Computed values

compound; space group; case; method; remark; result; measured
In2PSb; P21/m; (001) surface, 10.8 Å film; DFT (PBEsol); -; surface energy 0.31 J/m2; -
In4HgTe3; P2/c, #13; (110) slab, thickness t = 11.1 Å; BEEF-vdW; doubtful: it includes the strain energy of another functional's geometry; surface energy 0.26 J/m2; -
Pt4GaSn; P4/mmm, #123; (101) slab, thickness t = 10.2 Å; hybrid DFT (HSE06); -; work function 5.04 eV; -
In2Al2NP3; P3m1, #156; (11-20) slab, thickness t = 3.8 Å; DFT (PBEsol); -; ionization potential 5.63 eV; -
Hf2ZrTaSi2; Fmm2; -; DFT (PBEsol); without LO-TO splitting; highest zone-center phonon 379 cm-1; -
PdNi3; R-3m, #166; (11-20) slab, thickness t = 7.7 Å; hybrid DFT (HSE06); doubtful: it includes the strain energy of another functional's geometry; surface energy 1.53 J/m2; -
CoIn5; I4/mcm, #140; cobalt-site copper, 1 out of 4; rMS-RPBEl; -; density of states within about 0.4 eV of the Fermi level 0.450 states/eV per atom; -
V3Ru; Cmcm, #63; (001) slab, thickness t = 8.4 Å; WC; -; work function 4.38 eV; -
Zr2CoNiGe2; Pmc21; -; DFT (PBEsol); -; density of states within about 0.4 eV of the Fermi level 0.683 states/eV per atom; -
Y2Ga3Al3; R-3m, #166; neutral aluminum on the gallium site, 32-atom simulation cell; hybrid DFT (HSE06); -; density of states within about 0.4 eV of the Fermi level 0.292 states/eV per atom; -
WMoSe2Te2; Cm, #8; -; GW (G0W0@r2SCAN); -; theoretical smallest direct gap 1.393 eV; -
RuNbO4; P-42_1m, #113; (100) slab, thickness t = 9.6 Å; DFT (PBEsol); -; work function 6.09 eV; -
Mo2STe3; P3m1; As substituting for S (site 2 of 2), 1 in 6; r2SCAN+rVV10; -; "lattice constant a 3.458 Å; lattice constant c 27.28 Å; mean distance from the doped site to its 3 nearest neighbours 2.550 Å; change in volume per atom 0.220 %"; -
Nb2IrSi2; P4/mbm, #127; (100) slab, thickness t = 6.1 Å; DFT (r2SCAN); -; surface energy 2.39 J/m2; -
PtAgCu2; R-3m, #166; -; BEEF-vdW; doubtful: it includes the strain energy of another functional's geometry; formation energy 0.01 eV/atom; -
V5Cr; Cmmm, #65; (100) slab, thickness t = 4.1 Å; DFT-LDA; -; density of states within about 0.2 eV of the Fermi level 1.573 states/eV per atom; -
MnNiS4; C2/m; sheet, 1 layer; r2SCAN+rVV10; -; "mean distance to the nearest neighbour 2.274 Å; height between the outermost atoms 2.578 Å; lattice constant a 3.321 Å; lattice constant b 5.731 Å"; -
Nb12InSb3; Pmmm; neutral C interstitial, 32-atom cell, from the pure elements; PET-OMAD-S (machine-learned potential); -; formation energy 1.89 eV; -
CrBr2; P42/mnm; (001) surface, 3.7 Å film; HISS; -; magnetic moment 1.33 μB/atom; -
Ga3AlTeSe3; P3m1, #156; neutral selenium vacancy defect (site 1 of 6), 64-atom supercell, referenced to the pure elements; rVV10; doubtful: the cell, or its vacuum, may be too small for this result; formation energy 2.58 eV; -
In2S; R-3m; -; r2SCAN+SOC; -; density of states within about 0.4 eV of the Fermi level 0.309 states/eV per atom; -
BiSb3Se8; P1, #1; -; HSE06+D3; -; theoretical band gap 1.26 eV; -
Y4RhNi; C2/c, #15; (001) slab, thickness t = 7.6 Å; DFT (PBEsol); -; surface energy 1.20 J/m2; -
LiCu2TaS4; P-42m, #111; -; DFT (PBEsol); -; "elastic constant C44 5.51 GPa; highest zone-centre vibration of the computed cell 432.1 cm⁻¹; Poisson's ratio (Hill average) 0.266; longitudinal speed of sound in a polycrystal 3.351 km/s; transverse speed of sound in a polycrystal 1.891 km/s; elastic Debye temperature 222.8 K"; -
chalcostibite CuSbS2; -; -; N12; -; "theoretical widest gap near the Fermi level 0.921 eV; theoretical gap between filled and empty levels 0.921 eV"; band gap 1.5 eV
LiPoO2Br; P2_1/m, #11; (001) slab, thickness t = 7.2 Å; SG4; -; electron affinity 3.91 eV; -
NiZn13; C2/m, #12; (100) slab, thickness t = 10.4 Å; DFT (PBEsol); -; surface energy 1.05 J/m2; -
Ti3CrN4; Pmmm, #47; neutral titanium vacancy defect (site 2 of 2), 32-atom supercell, referenced to the pure elements; DFT (r2SCAN); -; formation energy 3.01 eV; -
YFBr2; -; neutral fluorine vacancy defect in a sheet, 36-atom simulation cell; DFT (PBEsol); -; "net spin moment of the cell 1 μB; largest spin moment on one atom 0.072 μB"; -
Ba2Nb5O9; P4/mmm, #123; barium-site tantalum, 1 out of 4; DFT (PBEsol); doubtful: the result may have an error that comes from the set-up or the analysis; mean distance from the doped site to its 12 nearest neighbours 2.701 Å; -
MgBe2P2; P-3m1, #164; (11-20) slab, thickness t = 5.4 Å; WC; doubtful: it includes the strain energy of another functional's geometry; surface energy 1.24 J/m2; -
orthorhombic CsPbCl3; Pnma; -; r2SCAN0; -; theoretical band gap 5.19 eV; -